Formula & Space group & System & Method & Volume [Å³ per atom] \\
\hline
AuInSbCl & R3m & at 1.5 GPa & PBE & 27.0 \\
PtNiGeSi & Pmc21 & +2% uniaxial strain along [001] & PBEsol & 14.1 \\
AlIn$_2$As$_2$Sb & #156 & external pressure of 1 GPa & LDA & 27.0 \\
Bi$_2$Sb$_2$Se$_3$Te$_3$ & #8 & external pressure of 4.5 GPa & PBE+D3(BJ) & 27.4 \\
Bi$_6$GaIn$_5$ & #115 & (100) in-plane biaxial strain of -1.5% & PET-OMAD-S (machine-learned potential) & 28.1 \\
Al$_2$InSb$_3$ & #156 & external pressure of 1.5 GPa & r2SCAN & 30.5 \\
In$_2$Ag$_9$Au & #65 & external pressure of 6 GPa & PBE & 17.5 \\
Sn$_2$Cu$_3$Ni$_3$ & #25 & (001) in-plane biaxial strain of -1% & PBE & 13.6 \\